r2SCAN+rVV10 gives Cu on In's site in In3AlAs4 (space group P-43m) (an ordered alloy) a Q_Bader(Cu), q = 0 of 0.31 e, a Q_Bader(Cu), q = -1 of 0.30 e and a Q_Bader(Cu), q = -2 of 0.22 e.
r2SCAN+rVV10 gives the added Cu atom (originally bonded to 3 Cu) carrying 2 HCOO on adatom on Cu(111) (1.37 nm² surface cell) (remark: a state may be metastable) a QTAIM charge of the Cu atom of 0.55 e, a net Bader charge of all ligands of -1.35 e, an outward displacement of the Cu atom of 0.02 Å, a shortest copper–surface bond length of 2.39 Å and a number of remaining Cu–surface bonds of 3.
r2SCAN gives a Cu substitutional on Zr in ordered Hf0.5Zr0.5O2 (space group P-1) (alloy with ordered site occupancies) a Q_Bader(Cu), q = +3 of 1.33 e, a Q_Bader(Cu), q = +2 of 1.37 e, a Q_Bader(Cu), q = +1 of 1.33 e, a Q_Bader(Cu), q = -2 of 1.21 e and a Q_Bader(Cu), q = -3 of 0.77 e.
r2SCAN predicts that the Cu interstitial in rutile (TiO2) (remark: this charge state isn't settled) has a Q_Bader(Cu), q = +3 of 1.40 e.